DFT results

crystal	space group	theory	surface V_O formation energy [eV]
Ba4Zr3TiO12	P4/mmm	r2SCAN meta-GGA	5.59